| compound | space group | case | theory | remark | result |
|---|---|---|---|---|---|
| Ba4Ga2O | #11 | Al-on-Ga substitution (Al_Ga) (7-fold site), 1 in 8 | r2SCAN+SOC | - | density of electronic states g(E) within roughly 0.4 eV on either side of the Fermi level 0.711 states/eV per atom |
| Ag | - | substitutional W (W_Ag), 1 in 27 | GGA-PBEsol | doubtful | density of electronic states g(E) within roughly 0.4 eV on either side of the Fermi level 0.470 states/eV per atom |
| Hf2Ti2VN5 | R-3m | neutral Hf-on-Ti antisite, 40-atom cell | r2SCAN-L | - | density of electronic states g(E) within roughly 0.4 eV on either side of the Fermi level 0.429 states/eV per atom |
| Ti2WMn3 | P4/mmm | Fe substituting for Mn (8-fold site), 8.33% Fe | MS0 | doubtful: the average over energy may be far from the value at the Fermi level itself, and can even change the other way | density of electronic states g(E) within roughly 0.4 eV on either side of the Fermi level 0.512 states/eV per atom |
| Ru2Co3NiAl6 | #47 | - | BEEF-vdW | - | density of electronic states g(E) within roughly 0.4 eV on either side of the Fermi level 0.442 states/eV per atom |
| Eu4Zn7CuGa8 | #121 | - | HSE06 hybrid DFT | not the ground state; doubtful | density of electronic states g(E) within roughly 0.4 eV on either side of the Fermi level 0.346 states/eV per atom |
| NbS | #156 | Gd-on-Nb substitution (Gd_Nb), 1 in 18 | HSE06 hybrid DFT | - | density of electronic states g(E) within roughly 0.4 eV on either side of the Fermi level 0.489 states/eV per atom; spin polarization near the Fermi level -0.81 %; total magnetic moment per cell 6.985 μB; largest atomic spin magnetic moment 6.980 μB |
| Rh3CuAl4 | #47 | neutral Al on the Cu site (Al_Cu), 32-atom cell | r2SCAN meta-GGA | - | density of electronic states g(E) within roughly 0.4 eV on either side of the Fermi level 0.298 states/eV per atom |
| Ti3CS | #63 | neutral interstitial O (O_i), 30-atom cell | HSE06 hybrid DFT | - | density of electronic states g(E) within roughly 0.4 eV on either side of the Fermi level 0.311 states/eV per atom |
| Ir3Rh2 | #139 | Cu-on-Rh substitution (Cu_Rh), 1 in 10 | GGA-PBEsol | - | density of electronic states g(E) within roughly 0.4 eV on either side of the Fermi level 1.087 states/eV per atom |
| Mg2Si | Pnma | Ga substituting for Si, 1 in 16 | GGA-PBEsol | - | density of electronic states g(E) within roughly 0.4 eV on either side of the Fermi level 0.260 states/eV per atom |
| L10 NbIr | - | Na-on-Nb substitution (Na_Nb), 1 in 16 | r2SCAN-L | - | density of electronic states g(E) within roughly 0.4 eV on either side of the Fermi level 0.862 states/eV per atom |
| Nb2WMoSe8 | #187 | Bi-on-Nb substitution (Bi_Nb), 1 in 6 | mBEEF | - | density of electronic states g(E) within roughly 0.4 eV on either side of the Fermi level 0.326 states/eV per atom |
| RhPd8 | I4/mmm | neutral H interstitial, 27-atom cell | vdW-DF-cx | - | density of electronic states g(E) within roughly 0.4 eV on either side of the Fermi level 1.716 states/eV per atom |
| In2Ga2N3As | #8 | neutral As on the Ga site (As_Ga) (site 1 of 2), 32-atom cell | HSE06 hybrid DFT | - | density of electronic states g(E) within roughly 0.4 eV on either side of the Fermi level 0.080 states/eV per atom |
| MgTi4SnC2 | P-6m2 | - | r2SCAN meta-GGA | - | density of electronic states g(E) within roughly 0.4 eV on either side of the Fermi level 0.528 states/eV per atom |